1. Sb-doped ZnO (P63mc, 2.08% of Zn sites substituted, 8.8×10²⁰ cm⁻³), ordered doping, neutral 3m-symmetry centers, lattice parameters constrained to undoped r2SCAN values, excluding spin-orbit coupling: DFT-r2SCAN (remark: not checked against measurements; another form is close in energy, and other methods may prefer it) shift on doping of the lowest level into which the conduction band edge splits -1.069 eV, spectral weight of the lowest level into which the conduction band edge splits 25 %, shift on doping of the second-lowest level into which the conduction band edge splits 0.333 eV, spectral weight of the second-lowest level into which the conduction band edge splits 71 %
2. the reaction SiH3Cl* → SiH3* + Cl* on Si/Ti-terminated Ti5Si3(0001): harmonic transition-state theory on rev-vdW-DF2 (remark: this method missed its lab check on barriers; the program warned about an electronic state; an earlier saddle may be higher; it probably has a faster way to split; no saddle, and the path may rise further) log10 of the forward rate constant in s⁻¹ (200 °C) 12.6, log10 of the forward rate constant in s⁻¹ (300 °C) 12.6, log10 of the forward rate constant in s⁻¹ (400 °C) 12.7, log10 of the backward rate constant in s⁻¹ (300 °C, per site at unit coverages) -0.4, log10 of the reaction probability per collision from the gas (300 °C) 0.0
3. Ba-doped m-HfO2 (P21/c), 6.25 cat% Ba, with 3.12% compensating O vacancies, relaxed lattice parameters and positions (zero stress), one Hf30Ba2O62 SQS, no configurational averaging: DFT (LDA) (remark: not checked against measurements) mean optical permittivity 4.91
4. OH-terminated amorphous InGaZnO4 (6.9 OH nm⁻²), Sn atom (in C8H25N4Sn; bonded to 4 N, and to O of the surface) of reacted Sn(NMe2)4 (turned into C8H25N4Sn (with H from the slab, on Ga and O)), 0.86 nm⁻² coverage: r²SCAN ΔSCF on r²SCAN+rVV10 geometries (remark: not checked against measurements; one small patch, and a learned potential made the glass; the surface is metastable, as it has a lower form; other products may be lower) core-level Sn 3d5/2 binding-energy shift (relative to Sn bonded to 4 N in gaseous Sn(NMe2)4) 0.45 eV, initial-state part of the Sn 3d5/2 shift (relative to Sn bonded to 4 N in gaseous Sn(NMe2)4) 1.30 eV, final-state (screening) part of the Sn 3d5/2 shift (relative to Sn bonded to 4 N in gaseous Sn(NMe2)4) -0.85 eV
5. (benzene)(1,3-cyclohexadiene)ruthenium adsorbed on bare Co(0001), undissociated, 1.19 molecules/nm²: r²SCAN+rVV10 (remark: partly dissociated, with a bond stretched by over 18%) deformation energy of the surface 0.14 eV, deformation energy of the adsorbate 4.17 eV, interaction energy of the deformed adsorbate and surface -5.60 eV, nonlocal dispersion term of the adsorption energy -1.15 eV
6. gaseous BMe2(OCH2CF3)⁺, doublet, cation of: dimethyl(2,2,2-trifluoroethoxy)borane: ωB97X-D3(BJ) shortest B-C distance (center to ligand) 1.602 Å, longest B-C distance (center to ligand) 1.713 Å, B-O distance 1.289 Å, C-B-C angle 106 degrees, smallest C-B-O angle 123 degrees, largest C-B-O angle 131 degrees
7. hafnon (HfSiO4), B_Si, lowest-energy structure taken separately for each charge: HSEsol (remark: not checked against measurements) lowest principal value of the elastic dipole (positive if it expands the crystal) (charge -1, Fermi level at the valence band top) -13.4 eV, middle principal value of the elastic dipole (positive if it expands the crystal) (charge -1, Fermi level at the valence band top) -8.6 eV, highest principal value of the elastic dipole (positive if it expands the crystal) (charge -1, Fermi level at the valence band top) -8.6 eV
8. w-GaN:B with B at 4.17% of cation sites, (0001) film, -1% biaxial strain, one Ga46B2N48 SQS, lowest-barrier unconstrained switching path found, 48 f.u.: r²SCAN+rVV10 volume per cation site (at the transition state) 22.18 Å³, c/a ratio (at the transition state) 1.688, computed band gap (at the transition state) 2.50 eV